Calculated properties

A C atom (bonded to 3 H and C) of intact adsorbed EtSH on hydroxyl-terminated alpha-Al2O3(1-102) with 4.1 terminal and 4.1 bridging OH groups per square nanometer (at a coverage of 0.82/nm²) was studied in HSE06 ΔSCF on r²SCAN+rVV10 geometries (remark: its lab check passed, but had no case like this; at best metastable, as a reacted form is lower), where its core-level C 1s binding energy (from the vacuum level of the adsorbate-free surface, calibrated to one measured line) equals 290.18 eV.
Within PBEsol ΔSCF on r²SCAN+rVV10 geometries, a surface C atom (bonded to 3 H, and to C of the adsorbate; 1.3 Å below the adsorbate-free surface's top heavy atom) beside reacted C2H2 (turned into C3H5 (with CH3 from the slab, on Si)) on α-cristobalite SiO2(101) surface with 2.4 OSi(CH3)3 and 2.4 OH groups per nm² (at a coverage of 0.61/nm²) (remark: its lab check passed, but had no case like this; one of several forms of this termination; other products may be lower) is found to have a core-level C 1s binding energy (from the vacuum level of the adsorbate-free surface, calibrated to one measured line) of 289.30 eV.
Within HSE06 ΔSCF on r²SCAN+rVV10 geometries, a C atom (bonded to 2 H, C and Zn) of intact adsorbed ZnEt2 on amorphous HfO2 with 6.7 F per nm² (coverage 0.84 per nm²) (remark: its lab check passed, but had no case like this; one small patch, and a learned potential made the glass; the surface is metastable, as it has a lower form; a bond of the surface opens) is found to have a core-level C 1s binding energy (from the vacuum level of the adsorbate-free surface, calibrated to one measured line) of 289.21 eV.
Within PBEsol ΔSCF on r²SCAN+rVV10 geometries, a C atom (in C2H5Ga; bonded to 2 H, C and Ga) of the adsorbed product of the step O-H* + O-GaEt2* → (O)2GaEt* + C2H6 (earlier: GaEt3 binds at O-H and loses Et as C2H6) on SnO2(110) (rutile), hydroxylated, with 4.7 terminal OH/nm² and 4.7 bridging OH/nm² (at a coverage of 0.78/nm²) (remark: its lab check passed, but had no case like this; the product may have lower forms) is found to have a core-level C 1s binding energy (from the vacuum level of the adsorbate-free surface, calibrated to one measured line) of 289.20 eV.
A C atom (in CH3; bonded to 3 H, and to Ge of the surface) of reacted InMe3 (split into C2H6In (on O) and CH3 (on Ge)) on Ge(100)-(2×1), with one OH and one H on each dimer, and every OH on the same side of the row (coverage 0.78 per nm²) was studied in r²SCAN ΔSCF on r²SCAN+rVV10 geometries (remark: its lab check passed, but had no case like this; other products may be lower), where its core-level C 1s binding energy (from the vacuum level of the adsorbate-free surface, calibrated to one measured line) equals 288.84 eV.
A C atom (bonded to H, C and Co, and to 2 Rh of the surface) of intact adsorbed dicobalt hexacarbonyl tert-butylacetylene on bare Rh(111) (coverage 1.01 per nm²) was studied in PBEsol ΔSCF on r²SCAN+rVV10 geometries (remark: its lab check passed, but had no case like this; partly dissociated, with a bond stretched by over 18%; at best metastable, as a reacted form is lower), where its core-level C 1s binding energy (from the Fermi level, calibrated to one measured line) equals 284.21 eV.
Within HSE06 ΔSCF on r²SCAN+rVV10 geometries, a C atom (bonded to H, N and C; one of 2 alike) of intact adsorbed pyridine on TiO2(101) (anatase, clean surface) (at a coverage of 0.86/nm²) is found to have a core-level C 1s binding energy (from the vacuum level of the adsorbate-free surface, calibrated to one measured line) of 291.48 eV.
A C atom (in C12H29N3Ta; bonded to 3 H and C; C-C 1.52 Å; one of 6 alike) of reacted Ta(NtBu)(NEt2)3 (split into C12H29N3Ta (on O and Zr) and C4H10N (on Zr)) on clean (-111) face of ZrO2 in the monoclinic phase (at a coverage of 0.56/nm²) was studied in PBEsol ΔSCF on r²SCAN+rVV10 geometries (remark: its lab check passed, but had no case like this; other products may be lower), where its core-level C 1s binding energy (from the vacuum level of the adsorbate-free surface, calibrated to one measured line) equals 290.37 eV.
Within HSE06 ΔSCF on r²SCAN+rVV10 geometries, a C atom (bonded to 3 H and C; one of 3 alike) of intact adsorbed GaEt3 on clean (100)-oriented MgO surface (at a coverage of 0.71/nm²) (remark: its lab check passed, but had no case like this) is found to have a core-level C 1s binding energy (from the vacuum level of the adsorbate-free surface, calibrated to one measured line) of 289.09 eV.
A C atom (bonded to 2 H, N and C) of intact adsorbed (3-aminopropyl)triethoxysilane on H-covered Ru(0001) (θ = 1 ML, fcc sites) (at a coverage of 0.63/nm²) was studied in RPBE ΔSCF on r²SCAN+rVV10 geometries (remark: its lab check passed, but had no case like this; at best metastable, as a reacted form is lower), where its core-level C 1s binding energy (from the Fermi level, calibrated to one measured line) equals 285.57 eV.
Within PBEsol ΔSCF on r²SCAN+rVV10 geometries, a C atom (bonded to 3 H and F) of intact adsorbed CH3F on clean (110) surface of molybdenum (at a coverage of 0.89/nm²) (remark: its lab check passed, but had no case like this) is found to have a core-level C 1s binding energy (from the Fermi level, calibrated to one measured line) of 286.81 eV.
A C atom (in C6H17N2Si; bonded to 3 H and N; C-N 1.50 Å; one of 3 alike) of reacted SiMe2(NMe2)2 (split into C6H17N2Si (on N and Si) and H (on N)) on clean (0001) surface of β-Si3N4 (at a coverage of 0.67/nm²) was studied in r²SCAN ΔSCF on r²SCAN+rVV10 geometries (remark: its lab check passed, but had no case like this; the surface is metastable, as it has a lower form; other products may be lower), where its core-level C 1s binding energy (from the vacuum level of the adsorbate-free surface, calibrated to one measured line) equals 291.65 eV.